CCSD(T)//PBE0-D3(BJ) run on gas-phase reaction CrO2(OH)2 → CrO2(OH) + OH (remark: not checked against measurements; a large T1 diagnostic) finished: bond dissociation enthalpy (BDE) at 298 K = 340.4 kJ/mol
r2SCAN with semicore states run on amorphous oxide with a metal composition of In:Ga:Zn = 2:1:2, O atom (bonded to 1 In, 1 Ga and 2 Zn at 1.88 to 2.16 Å), defect-free, quenched sample 4 (remark: such values missed their lab check; a learned potential made the glass) finished: NQCC C_Q for ¹⁷O = 1.88 MHz
rev-vdW-DF2 with HSE06 band edges run on cubic Y2O3 in Ia-3, interstitial Zn, with the pure elements as reservoirs (remark: a lower state may be missing; not checked against measurements) finished: formation energy with the Fermi level at midgap = 2.06 eV, thermodynamically stable charge state at E_F = E_VBM + E_g/2 = 2 e
r2SCAN-D4//PBE0-D3(BJ) run on the gas-phase reaction HfF3(OH) → HfF3 + OH (remark: not checked against measurements) finished: bond dissociation enthalpy (BDE) at 298 K = 541.6 kJ/mol
r2SCAN ΔSCF on r2SCAN+rVV10 geometries run on clean (0001) face of Al2O3 in the alpha phase, surface Al atom (bonded to 3 O, and to O of the adsorbate; 0.2 Å above the adsorbate-free surface's top heavy atom) beside intact adsorbed acetylacetone (enol), coverage 0.73 per nm² (remark: its calibration, in a metal, may not carry over; at best metastable, as a reacted form is lower) finished: Al 2p3/2 XPS binding energy referred to the vacuum level of the surface before adsorption and calibrated to a single measured peak = 79.11 eV
r2SCAN meta-GGA run on amorphous In-Zn mixed oxide with a molar In-to-Zn ratio of 1:1, H atom (of a hydroxyl; nearest O at 0.969 and 2.36 Å; its O has In at 2.19 Å (which has 5 O), In at 2.48 Å (6 O), In at 2.56 Å (6 O)) at interstitial H (charge +1; as a hydroxyl; nearest metals Zn at 2.3 Å, Zn at 2.5 Å, In at 2.6 Å, Zn at 2.9 Å and In at 2.9 Å) (remark: such values missed their lab check, which had only other elements; a learned potential made the glass) finished: ²H C_Q = 0.295 MHz, electric-field-gradient (EFG) asymmetry η = 0.04
rev-vdW-DF2 run on SiHCl adsorbed on Si-terminated IrSi(011) (axes b < a < c) finished: total net Bader charge summed over the adsorbate atoms = 0.67 e, ΔΦ (after minus before adsorption) at one adsorbate per 1.57 nm² = 0.09 eV, highest harmonic wavenumber of the adsorbate = 2101 1/cm
transition-state theory on rev-vdW-DF2//r2SCAN+rVV10 run on hydroxylated monoclinic ZrO2(-111), with 4.5 bridging OH per nm², reaction O-H* + HfCl4 → O-HfCl3* + HCl at a full inhibitor layer of acetylacetone (enol) (bound by Hacac + OH* → C5H7O2* + H2O; 3.0 per nm²), less one molecule per cell,, 1.33 nm² cell, gas at 10 Pa (remark: not checked against measurements; a lower path may exist; from a constrained structure, not a true saddle; the reference layer relaxed to a lower form; the top may be a constrained point on the way into the layer; with estimated vibrations) finished: log10(net TOF / s⁻¹) at 150 °C, without competing reactions = 4.1, log10(net TOF / s⁻¹) at 250 °C, without competing reactions = 4.1, log10(net TOF / s⁻¹) at 350 °C, without competing reactions = 4.1
PBEsol ΔSCF on r2SCAN+rVV10 geometries run on clean RuAl(110) slab, F atom (in F5Mo; bonded to Mo, and to Al of the surface; F-Mo 2.06 Å, F-surface Al 1.84 Å) of reacted MoF6 (split into F5Mo (on Al and Ru) and F (on Al and Ru)), coverage 1.00 per nm² (remark: its lab check passed, but had no case like this; other products may be lower) finished: BE(F 1s) relative to the Fermi edge with single-line experimental calibration = 685.11 eV
ωB97M-V/SMD//B3LYP-D4 run on the aqueous cleavage of the Si-C bond of Si(OSiH3)3-CH3 (a cluster model of a low-k organosilicate) by HF2⁻, 3 further explicit waters, etchant at 1 mol/L, associative path (remark: this method missed its lab check) finished: E_el(reactant complex) − E_el(separated reactants) = -29.3 kJ/mol, electronic energy of the Si–F bond-forming first transition state with respect to the separated reactants = -12.3 kJ/mol, relative electronic energy of the adduct intermediate (separated reactants set to zero) = -23.7 kJ/mol, relative electronic energy of transition state 2 (Si-C scission and H transfer, separated reactants as zero) = 99.0 kJ/mol, ΔE_elec of the product complex vs. separated reactants = -159.7 kJ/mol
r2SCAN meta-GGA run on 4H-SiC (P63mc) with a substitutional In concentration of 1.0×10²¹/cm³ (2.08% of Si lattice sites), periodic array of neutral dopants, site beside 4 C (hexagonal), at the undoped r2SCAN lattice, site symmetry 3m, no spin-orbit coupling (remark: the same calculation in HSE06 missed its lab check; another form is close in energy, and other methods may prefer it) finished: m_opt,c of the pristine host under rigid-band hole doping to the same carrier concentration = 1.02 m0, m*_opt ⊥ c (rigid-band model of the undoped host at the same hole density) = 1.11 m0
r2SCAN ΔSCF on r2SCAN+rVV10 geometries run on Mo(110)-(2×1)-O (θ = 1/2, 3-fold hollow sites), O atom (bonded to H and C, and to 2 Mo of the surface) of intact adsorbed MeOH, coverage 0.89 per nm² (remark: not checked against measurements) finished: core-level O 1s binding-energy shift (relative to O bonded to H and C in gaseous MeOH, after adding the adsorbate-free surface's work function) = -0.05 eV, initial-state part of the O 1s shift (relative to O bonded to H and C in gaseous MeOH, after adding the adsorbate-free surface's work function) = 3.33 eV, final-state (screening) part of the O 1s shift (relative to O bonded to H and C in gaseous MeOH, after adding the adsorbate-free surface's work function) = -3.38 eV